Computed values

- PtAg3 (space group Pm-3m), +1% uniaxial strain along [111]: EAM (force field) energy relative to the unstrained cell 0.800 meV/atom, uniaxial stress, positive in tension 1.585 GPa
- SrAl4O7 (space group C2/c), +2% biaxial strain in the (001) plane: CHGNet 0.3.0+D3(BJ) (machine-learned potential) energy relative to the unstrained cell 5.279 meV/atom, mean in-plane stress, positive in tension 3.127 GPa
- Co<sub>2</sub>Fe (space group C2/c, monoclinic), uniaxial strain ∥ [010]: +1.2%: SevenNet-0 (machine-learned potential) energy relative to the unstrained cell 0.605 meV/atom, uniaxial stress, positive in tension 1.444 GPa
- Cd5Hg2S6Se (space group Imm2), +2% uniaxial strain along [100], other dimensions held: Stillinger-Weber (force field) energy relative to the unstrained cell 3.384 meV/atom, uniaxial stress, positive in tension 2.113 GPa
- BeHg<sub>4</sub>Se<sub>5</sub> (space group I-4, tetragonal), under biaxial strain of -2% in the (001) plane: PBEsol energy relative to the unstrained cell 3.446 meV/atom, mean in-plane stress, positive in tension -1.078 GPa
- rhombohedral BaTiO<sub>3</sub>, (0001)-plane biaxial strain: +2.4%, cell clamped out of plane: PBEsol+U (remark: doubtful) energy relative to the unstrained cell 17.07 meV/atom, mean in-plane stress, positive in tension 8.619 GPa
- ordered Mg<sub>0.5</sub>Hg<sub>0.5</sub>S (space group R-3m, rhombohedral), (0001)-plane biaxial strain: +1%, cell clamped out of plane: LDA energy relative to the unstrained cell 1.019 meV/atom, mean in-plane stress, positive in tension 0.845 GPa
- RbKPdBr<sub>4</sub> (space group Pmmm, orthorhombic), [001]–[100] shear strain: +2.25%: rSCAN energy relative to the unstrained cell 0.379 meV/atom, shear stress 0.151 GPa